Simulation summary

Within r²SCAN, CuAgZnAl (P4mm, no. 99) is found to have a reflectivity at 450 nm of 68 %, a reflectivity at 550 nm of 66 %, a reflectivity at 633 nm of 64 % and a reflectivity at 650 nm of 64 %.

Within r²SCAN, Y3Pd2PtIn3 (P-62m) is found to have a reflectivity at 450 nm of 50 %, a reflectivity at 550 nm of 48 %, a reflectivity at 633 nm of 50 % and a reflectivity at 650 nm of 50 %.

Within r²SCAN, Y3RhIr2Zn2Sn (Amm2) is found to have a reflectivity at 450 nm of 52 %, a reflectivity at 550 nm of 51 %, a reflectivity at 633 nm of 53 % and a reflectivity at 650 nm of 55 %.

Within r²SCAN, Ca₂NiC₂ (C2/c, no. 15) is found to have a reflectivity at 450 nm of 35 %, a reflectivity at 550 nm of 33 %, a reflectivity at 633 nm of 26 % and a reflectivity at 650 nm of 25 %.

PrRu₄As₁₂ (Im3̄, no. 204) was studied in r²SCAN, where its reflectivity at 450 nm equals 48 %, its reflectivity at 550 nm equals 47 %, its reflectivity at 633 nm equals 47 % and its reflectivity at 650 nm equals 47 %.

Within r²SCAN, perovskite-type PrRh₃B is found to have a reflectivity at 450 nm of 56 %, a reflectivity at 550 nm of 52 %, a reflectivity at 633 nm of 54 % and a reflectivity at 650 nm of 54 %.

HoRh4B4 (P42/nmc) was studied in r²SCAN, where its reflectivity at 450 nm equals 53 %, its reflectivity at 550 nm equals 51 %, its reflectivity at 633 nm equals 54 % and its reflectivity at 650 nm equals 55 %.

Bi₂Rh₂O₇ (Fd3̄m, no. 227) was studied in r²SCAN, where its reflectivity at 450 nm equals 28 %, its reflectivity at 550 nm equals 20 %, its reflectivity at 633 nm equals 13 % and its reflectivity at 650 nm equals 13 %.

Sr₃Pt₈Bi (R3m, no. 160) was studied in r²SCAN, where its reflectivity at 450 nm equals 53 %, its reflectivity at 550 nm equals 51 %, its reflectivity at 633 nm equals 53 % and its reflectivity at 650 nm equals 54 %.

Within r²SCAN, RhIr3 (I4/mmm) is found to have a reflectivity at 450 nm of 77 %, a reflectivity at 550 nm of 76 %, a reflectivity at 633 nm of 76 % and a reflectivity at 650 nm of 77 %.

La3IrSn3Ge2 (P-62m) was studied in r²SCAN, where its reflectivity at 450 nm equals 52 %, its reflectivity at 550 nm equals 53 %, its reflectivity at 633 nm equals 47 % and its reflectivity at 650 nm equals 47 %.

Ca₅ZnPb₃ (P6₃/mcm, no. 193) was studied in r²SCAN, where its reflectivity at 450 nm equals 55 %, its reflectivity at 550 nm equals 54 %, its reflectivity at 633 nm equals 52 % and its reflectivity at 650 nm equals 52 %.

Within r²SCAN, La₂Pt₃Zn (Fmmm, no. 69) is found to have a reflectivity at 450 nm of 48 %, a reflectivity at 550 nm of 46 %, a reflectivity at 633 nm of 44 % and a reflectivity at 650 nm of 44 %.

Within r²SCAN, LaCuC (C2/m, no. 12) is found to have a reflectivity at 450 nm of 36 %, a reflectivity at 550 nm of 43 %, a reflectivity at 633 nm of 51 % and a reflectivity at 650 nm of 52 %.

Ti₂TaW₂Mo₄ (C2/m, no. 12) was studied in r²SCAN, where its reflectivity at 450 nm equals 56 %, its reflectivity at 550 nm equals 57 %, its reflectivity at 633 nm equals 59 % and its reflectivity at 650 nm equals 59 %.

Within r²SCAN, ZnAl₄ (R3̄m, no. 166) is found to have a reflectivity at 450 nm of 89 %, a reflectivity at 550 nm of 89 %, a reflectivity at 633 nm of 86 % and a reflectivity at 650 nm of 85 %.

Ti₄C₂AsSe (P6̄m2, no. 187) was studied in r²SCAN, where its reflectivity at 450 nm equals 38 %, its reflectivity at 550 nm equals 42 %, its reflectivity at 633 nm equals 49 % and its reflectivity at 650 nm equals 50 %.

RuZnP (Pnma, no. 62) was studied in r²SCAN, where its reflectivity at 450 nm equals 47 %, its reflectivity at 550 nm equals 48 %, its reflectivity at 633 nm equals 45 % and its reflectivity at 650 nm equals 45 %.

Sc2RhIr (P4/mmm) was studied in r²SCAN, where its reflectivity at 450 nm equals 31 %, its reflectivity at 550 nm equals 51 %, its reflectivity at 633 nm equals 64 % and its reflectivity at 650 nm equals 65 %.

La6Pt2AsSe3 (C2/m) was studied in r2SCAN+rVV10, where its reflectivity at 450 nm equals 26 %, its reflectivity at 550 nm equals 23 %, its reflectivity at 633 nm equals 19 % and its reflectivity at 650 nm equals 18 %.

Within r2SCAN+rVV10, GeNb₂Se₆ (C2/m, no. 12) is found to have a reflectivity at 450 nm of 37 %, a reflectivity at 550 nm of 36 %, a reflectivity at 633 nm of 37 % and a reflectivity at 650 nm of 38 %.

Ag₃ZnAl₃ (R3m, no. 160) was studied in r²SCAN, where its reflectivity at 450 nm equals 74 %, its reflectivity at 550 nm equals 73 %, its reflectivity at 633 nm equals 73 % and its reflectivity at 650 nm equals 73 %.

Within r²SCAN, Sr₃Pd₂Si₄ (C2/m, no. 12) is found to have a reflectivity at 450 nm of 36 %, a reflectivity at 550 nm of 47 %, a reflectivity at 633 nm of 48 % and a reflectivity at 650 nm of 48 %.

Within r²SCAN, Nb₂Rh₉Cu (P4/mmm, no. 123) is found to have a reflectivity at 450 nm of 66 %, a reflectivity at 550 nm of 66 %, a reflectivity at 633 nm of 67 % and a reflectivity at 650 nm of 67 %.

BaIr₂PdGa₄ (R3̄m, no. 166) was studied in r²SCAN, where its reflectivity at 450 nm equals 46 %, its reflectivity at 550 nm equals 53 %, its reflectivity at 633 nm equals 56 % and its reflectivity at 650 nm equals 57 %.

Mg₂Rh₃In₂ (R3̄m, no. 166) was studied in r²SCAN, where its reflectivity at 450 nm equals 42 %, its reflectivity at 550 nm equals 58 %, its reflectivity at 633 nm equals 63 % and its reflectivity at 650 nm equals 63 %.

Au₂SnSb (P4/mmm, no. 123) was studied in r²SCAN, where its reflectivity at 450 nm equals 84 %, its reflectivity at 550 nm equals 83 %, its reflectivity at 633 nm equals 77 % and its reflectivity at 650 nm equals 78 %.

Within r²SCAN, Hf₂ZrIrAg₂Al₃ (Amm2, no. 38) is found to have a reflectivity at 450 nm of 48 %, a reflectivity at 550 nm of 44 %, a reflectivity at 633 nm of 50 % and a reflectivity at 650 nm of 52 %.

LiPd (P-6m2) was studied in r²SCAN, where its reflectivity at 450 nm equals 54 %, its reflectivity at 550 nm equals 58 %, its reflectivity at 633 nm equals 59 % and its reflectivity at 650 nm equals 60 %.

Within r²SCAN, Ag₃Zn₅ (Cmmm, no. 65) is found to have a reflectivity at 450 nm of 67 %, a reflectivity at 550 nm of 65 %, a reflectivity at 633 nm of 65 % and a reflectivity at 650 nm of 66 %.

Within r²SCAN, Sc₄PS₂ (Cmcm, no. 63) is found to have a reflectivity at 450 nm of 36 %, a reflectivity at 550 nm of 41 %, a reflectivity at 633 nm of 47 % and a reflectivity at 650 nm of 47 %.

Ca2Ru5Ga9 (I4/mmm) was studied in r²SCAN, where its reflectivity at 450 nm equals 45 %, its reflectivity at 550 nm equals 53 %, its reflectivity at 633 nm equals 51 % and its reflectivity at 650 nm equals 51 %.